Ti2TaOs intermetallic in No. 123
functional: MS1
remark: doubtful: it includes the strain energy of another functional's geometry
formation energy: -0.35 eV/atom

Ba3Lu2O6 (barium lutetium oxide) in No. 139
functional: MS0
formation energy: -3.21 eV/atom

Sr2Co2In intermetallic in No. 71, ferromagnetically ordered
functional: r²SCAN
formation energy: 0.09 eV/atom

S2Se2TeZn5 in No. 12
functional: PBEsol
formation energy: -0.41 eV/atom

MoRu3Ge4 (molybdenum ruthenium germanide) in No. 146
functional: PET-OMat-S (machine-learned potential)
formation energy: -0.19 eV/atom

ScCrB4 in Cmmm
functional: PBEsol
formation energy: -0.74 eV/atom

Ag7In intermetallic in No. 225
functional: MS1
formation energy: -0.05 eV/atom

CdGa2O6Si in No. 187
functional: MACE-MPA-0 (machine-learned potential)
remark: doubtful: it includes the strain energy of another functional's geometry
formation energy: -1.62 eV/atom

BrC3Cl3N2S3 in No. 11
functional: r2SCAN+D3(BJ)+SOC
formation energy: 0.12 eV/atom

HfZrTi2Si8 (hafnium zirconium titanium silicide) in No. 6
functional: LAK
remark: doubtful: it includes the strain energy of another functional's geometry
formation energy: -0.44 eV/atom

Ge4SSeTe2 in No. 160, R3m ordering, 30% unlike pairs
functional: SCAN
remark: doubtful: it includes the strain energy of another functional's geometry
formation energy: -0.10 eV/atom

Mo3Si5Ge in C2
functional: r²SCAN
formation energy: -0.36 eV/atom

Mg3VIr4 intermetallic in No. 166
functional: PBEsol
formation energy: -0.38 eV/atom

LaPtSn2 intermetallic in No. 11
functional: PBEsol
formation energy: -0.90 eV/atom

ZrHf4Co intermetallic in No. 123
functional: TM
remark: doubtful: it includes the strain energy of another functional's geometry
formation energy: -0.09 eV/atom

Na2TlPTe4 in I-42m
functional: LDA
remark: doubtful: it relaxed to a cell whose proportions differ from the given one's by over 8%
formation energy: -0.30 eV/atom

CdSb2 (cadmium antimonide) in No. 98
functional: PET-MAD-S 1.6 (machine-learned potential)
formation energy: -0.04 eV/atom

Pt4Ni3PdAu4Ga4 in I4mm
functional: PET-OMat-S (machine-learned potential)
formation energy: -0.30 eV/atom

Hf3Sn2 in P4/mbm
functional: SevenNet-l3i5 (machine-learned potential)
formation energy: -0.31 eV/atom

SrCu7O12 (strontium copper oxide) in No. 204
functional: PBEsol
formation energy: -0.77 eV/atom

CuCoAl2 intermetallic in No. 123
functional: PBEsol
formation energy: -0.41 eV/atom

Ca5MgSe6 (calcium magnesium selenide) in No. 189
functional: r²SCAN
formation energy: -2.03 eV/atom

Ge3Se5Sn2 in No. 166
functional: PBEsol
formation energy: -0.31 eV/atom

SnZnTe2 (tin zinc telluride) in No. 156
functional: HSE06+D3(BJ)
formation energy: -0.23 eV/atom

C16H11IS in P1
functional: r2SCAN+D4
formation energy: 0.00 eV/atom

Zn2AlO4 (zinc aluminum oxide) in No. 139
functional: RPA@r2SCAN
formation energy: -1.71 eV/atom

Cs3Na3Sb2 (cesium sodium antimonide) in No. 156
functional: MACE-MPA-0 (machine-learned potential)
formation energy: -0.39 eV/atom

PdIrNi2Ge2 (palladium iridium nickel germanide) in No. 187
functional: PBEsol
formation energy: -0.23 eV/atom

sulvanite-type Cu3NbTe4 in P-43m
functional: HSE06
remark: doubtful: it includes the strain energy of another functional's geometry
formation energy: -0.19 eV/atom

Na2LaReN4 (sodium lanthanum rhenium nitride) in No. 82
functional: PET-OMat-S (machine-learned potential)
formation energy: -0.66 eV/atom

In2AlAs3 (indium aluminum arsenide) in No. 139
functional: r²SCAN
formation energy: -0.16 eV/atom

Mo4Rh8Co3Ni intermetallic in No. 8
functional: PBEsol
formation energy: -0.18 eV/atom